First-principles data

| compound | space group | system | theory | remark | result |
|---|---|---|---|---|---|
| β-Si₃N₄ | P6₃/m | Ti dopant on a Si site (Ti_Si), charge -2, spin 1, about Cs symmetry, nucleus: Si with 4 N at 1.64 to 1.74 Å, 3.17 Å from the atom with the most spin | r²SCAN on HSE06 geometries | - | N↑ − N↓ in the atom's Voronoi cell 0.012 electrons |
| aqueous-phase scission of the silicon–oxygen bond in Si(OSiH₃)F₂-OSiH₃ (a molecular model for SiO₂) by HF | - | with 6 extra explicit water molecules and 1 M etchant, via an associative route other than the lowest route identified | ωB97M-V/SMD//B3LYP-D4 | this method missed its lab check | maximum Gibbs energy rise from the reactants or any minimum to a later transition state at 25 °C 44.3 kJ/mol |